Sr₃PbI₈ (space group No. 2) by DFT (r2SCAN) → bulk modulus 19 GPa
NaInBr₄ (space group No. 19) by DFT (r2SCAN) → enthalpy of formation -1.26 eV per atom
Tc5Si3 (space group I4/mcm), (111) surface by DFT (r2SCAN) → electron work function 4.62 eV
ScPt₂In₂ (space group No. 164), V_Sc⁰ by DFT (r2SCAN) → net magnetic moment of the vacancy supercell relative to the pristine supercell 0.00 μ_B
Co₂₈Al (space group No. 217), phosphorus dissolved at low concentration by DFT (r2SCAN) → ΔH_sol(P) -0.64 eV, heat of solution of phosphorus at its solubility limit 0.72 eV, change in supercell volume due to one P atom -0.5 Å3
Rh₂Cu₃ (space group No. 166) by DFT (r2SCAN) → bulk modulus 202 GPa
BiSc₃S₆ (space group No. 62), (100) face by DFT (r2SCAN) → specific surface energy 0.58 J m⁻²
Ti₁₅VO₂₄ (space group No. 1) by DFT (r2SCAN) → shear modulus G 96 GPa, modulus of elasticity in tension 254 GPa
ErBiO₃ (space group No. 161), (112̄0) face by DFT (r2SCAN) (remark: on (11−20), O next to Bi and Er, H to O) → DFT-r2SCAN energy of side-by-side H₂O dissociation products -1.61 eV
Sr₂SiO₄ (space group No. 62) by DFT (r2SCAN) → hydrogenic donor ionization energy E_D 192.3 meV, hydrogenic donor radius 5.1 angstrom, effective static dielectric constant seen by a point charge 8.0
HfW (space group No. 65) by DFT (r2SCAN) → bulk modulus 187 GPa
ZrTa₂N (space group No. 129), copper dissolved at low concentration by DFT (r2SCAN) → ΔH_sol(Cu) 0.87 eV, heat of solution of copper at its solubility limit 0.93 eV, change in supercell volume due to one Cu atom -5.7 Å3, heat of solution at saturation minus that from the element 0.07 eV
NiCuSb₂ (space group No. 164), (101̄0) face by RPBE → RPBE adsorption energy of H 0.157 eV
InGe₂SbTe₅ (space group No. 156) by r²SCAN+rVV10 → shear modulus G 13 GPa, modulus of elasticity in tension 36 GPa
Hg₂MnBr₆ (space group No. 162) by r²SCAN+rVV10 → bulk modulus 22 GPa
Ba3Zr2O7 (space group I4/mmm) by hybrid DFT (HSE06) → V/N 15.9 Å³/atom
Ca₇AgNb₈F₄₈ (space group No. 2) by hybrid DFT (HSE06) → computed energy band gap 0.00 eV
HfZr₃ (space group No. 194) by RPBE → ΔE_H* − ΔE_OH* from RPBE 1.21 eV
SnIr₂O₆ (space group No. 162) by r²SCAN+rVV10 (remark: the magnetic order is undecided) → highest magnetic moment on any atom 0.49 μ_B, J_s 0.23 T, E(lowest non-FM order) − E(FM) 2 meV per magnetic atom
Li24CaMn3Cl32 (space group I4/mmm) by r²SCAN+U → enthalpy of formation -2.02 eV per atom
florenskyite (TiFeP) by DFT (r2SCAN) → enthalpy of formation -0.98 eV per atom
Mg₂ZnSe₂S (space group No. 36) by HSE06+D3 → computed E_g (direct) 3.71 eV, computed band-gap energy (incl. SOC) 3.62 eV, crystallographic density D_x 3.65 g/cc, energy relative to competing phases 88 meV atom⁻¹
pyrochlore Pb₂Ta₂O₇ (space group No. 227) by hybrid DFT (HSE06) → computed energy band gap 2.58 eV
SrPtIn2 (space group Cmcm) by DFT (r2SCAN) → computed energy band gap 0.00 eV